First-principles data

At the vdW-DF-C09 level, Va_Cu[0] (site 3 of 3) in Cu3Zn (space group C2/m) (32-atom simulation cell) shows a DOS within ~0.4 eV of EF of 0.271 states/eV per atom.
According to HSE06 hybrid DFT, the AgMgRbTe2 (1 0 0) surface (space group I-4m2) (film 9.0 angstroms in thickness) has a VBM depth below vacuum of 4.70 eV.
At the r2SCAN meta-GGA level, Nb_Zr[0] in IrMoNbZr (space group F-43m) (supercell size: 32 atoms, reference: pure elements) shows a formation energy of 0.67 eV.
At the optB86b-vdW level, a neutral O vacancy (site 5 of 8) in TiGeO4 (space group Cm) (36-atom cell, from the pure elements) (remark: doubtful: it includes the strain energy of another functional's geometry) shows a formation energy of 5.13 eV.